Computed values

Calculations on Sb solute substituting for Rh at the edge dislocation with Burgers vector 1/2⟨110⟩ in cubic rhodium (Rh) (space group Fm-3m) (b = 1/2⟨110⟩, line direction ⟨112⟩, slip plane (111), defect spacing of 9.3 Å along the line) with RPBE on PBEsol geometries (remark: the same calculation in r2SCAN missed its lab check in other metals) yield a segregation energy to the dislocation, sign chosen so that positive means attraction of 0.59 eV.
With transition-state theory on RPBE with PBEsol's prefactor, we obtain for a single niobium adatom at an A-type step, with its square microfacet, on Pt(111) (remark: the same calculation in r2SCAN+rVV10 missed its lab check on barriers; the adatom is metastable, as it's lower once it enters or rearranges the surface; only a scale, as the barrier is under 3 kT) a terrace hopping rate per path at 250 °C of 2.9e+11 s⁻¹ and a terrace hopping rate per path at 400 °C of 5.2e+11 s⁻¹.
Calculations on an O atom (bonded to 1 In and 2 Zn; 2.60 Å from the defect) at an O vacancy holding one H (charge -1; as H on metal; the missing O was bonded to 2 In and 2 Zn; nearest metals Zn at 1.8 Å, In at 1.8 Å, Zn at 2.3 Å, In at 2.3 Å and Zn at 3.3 Å) in amorphous indium zinc oxide with an atomic In:Zn ratio of 2:1 with LAK on r2SCAN geometries (remark: such values missed their lab check; a learned potential made the glass; the structure isn't a minimum in HSE06; it may ionize in a larger cell; metals trap two of the electrons, and in HSE06 such forms are almost never as stable as charge +1) yield an oxygen-17 quadrupolar coupling C_Q of 3.40 MHz.
Calculations on rhodium hopping between interstitial positions in cubic tantalum (Ta) (space group Im-3m) with r2SCAN meta-GGA yield a q_Bader(Rh) at the transition state of -1.64 e, a μ(Rh) at the transition state of 0 μ_B, a relaxation volume at the saddle point of 22.7 Å^3 and a d_min(Rh-Ta) at the TS of 2.33 Å.
Calculations on the lithium interstitial adjacent to a beryllium dopant on a gallium site (Li(i)–Be(Ga)) in beta-gallium oxide (charge +1, spin 1/2, on the Ga site with 4 O at a mean 1.84 Å, about Cs symmetry, nucleus: Ga with 6 O at 1.91 to 2.08 Å, 2.08 Å from the atom with the most spin, mean of 2 alike) with DD-PBE0 on HSE06 geometries yield a ⁶⁹Ga quadrupole coupling constant of -10.4 MHz and a N↑ − N↓ in the atom's Voronoi cell of -0.006 electrons.
Calculations on polar orthorhombic (Pca21) Hf0.5Zr0.5O2 with Y on 12.5% of the cation sites and compensating vacancies on 3.12% of the O sites (in-plane lattice fixed to the polar phase's (111) plane at -2% biaxial strain, most stable orientation of this phase, one Hf14Zr14Y4O62 special quasirandom structure) with GGA-PBEsol (remark: not checked against measurements) yield a film energy relative to the polar orthorhombic phase (Pca2_1) film of -0.3 meV per formula unit.
Calculations on a free-standing (101) slab of tetragonal (P42/nmc) Hf0.5Zr0.5O2 with 6 cation layers (indexed on a 3.6 × 3.6 × 5.2 Å cell, Hf and Zr in alternate planes, with 2 H2O taken up on each face, doped with 2 Gd for Hf and 1 O vacancy per 45 Å² cell, dopants in the outermost cation layer at the face with the higher vacuum level before doping) with one-shot HSE06 on r2SCAN+rVV10 orbitals and geometries (remark: not checked against measurements; sensitive to the arrangement of H; the k-mesh can miss a band edge; 4f levels left out) yield an ionisation potential at the surface with the higher vacuum level before doping of 6.35 eV, an IP at the lower-vacuum-level face (pre-doping) of 7.71 eV, a χ at the face whose vacuum level was higher before doping of 0.84 eV, an EA of the face with the lower vacuum level before doping of 2.20 eV and a calculated bandgap energy (counting any surface states) of 5.51 eV.
With r2SCAN meta-GGA, we obtain for a Si dangling bond (backed by three Si, a centre of the Pb family) near the interface of SiO2 on Si(001) (model 2) (1.1 Å into the Si from interface 1, total charge -1, reaction: Si-H → H in one of that atom's back bonds) (remark: one path at one site in one model; a carrier stays in the bands, so the reacting atoms have another charge; the same calculation in HSE06 missed its lab check) an activation energy of the forward reaction of 1.62 eV, a reverse activation energy of 0.19 eV and an energy difference between final and initial states, E_f − Ei of 1.43 eV.